Computed values

1. HfWTi2C4 (space group R-3m): HISS density of electronic states g(E) within roughly 0.4 eV on either side of the Fermi level 0.178 states/eV per atom
2. MnTi2S4 (space group C2/m): vdW-DF-cx (remark: doubtful: it includes the strain energy of another functional's geometry) heat of formation -1.40 eV atom⁻¹
3. bismuth oxytelluride (Bi2O2Te) (space group I4/mmm): HSE06 calculated E_gap 0.34 eV
4. TiRu5Al4 (space group P4/mmm), neutral vacancy on the Ru sublattice (site 1 of 3), 40-atom cell, from the pure elements: PET-OMat-S (machine-learned potential) E_f 1.20 eV
5. Pt3Ni (space group R-3m), (11-20) surface, 5.4 Å film: PBEsol electron work function 5.34 eV
6. In4Al2P3As3 (space group R3): LDA harmonic mean of the directional hole effective masses 0.109 m_0
7. CuBiS2 (space group R-3m), (11-20) slab, 4.2 Å film: PBEsol γ_surf 0.18 J/m^2
8. Gd2Au2Sn (space group P4/mbm): SevenNet-0 (machine-learned potential) average volume per atom 24.6 Å3/atom
9. Au4In5Sn3 (space group I-42m): PBEsol bulk modulus B0 71 GPa
10. Mn3Ru2CoAs3 (space group Amm2), (010) slab, 16.5 Å film: r2SCAN electron work function 4.23 eV
11. Nb2WTiO8 (space group Cmmm), (100) slab, 10.2 Å film: HSE06 electron work function 3.92 eV
12. HfCo6Ga5 (space group Cmmm), (010) slab, 6.1 Å film: r2SCAN (remark: doubtful) density of electronic states g(E) within roughly 0.2 eV on either side of the Fermi level 0.387 states/eV per atom, spin polarisation near the Fermi level -26.24 %, max. atomic spin moment ms 1.622 Bohr magnetons
13. RuPtNiAl3 (space group P4mm): HISS calculated E_gap 0.00 eV
14. YZr3Al8 (space group P3m1), Ti replacing Zr (next to 12 Al, 3 Y and 1 Zr), 16.7% Ti: WC density of electronic states g(E) within roughly 0.4 eV on either side of the Fermi level 0.450 states/eV per atom
15. Hg2STe (space group I-42d), (110) slab, 4.4 Å film: N12-SX calculated minimum vertical band gap 1.988 eV
16. Au3In2Sn (space group P2_1/m), (010) slab, 3.8 Å film: MS-B86bl (remark: doubtful: it includes the strain energy of another functional's geometry) γ_surf 0.46 J/m^2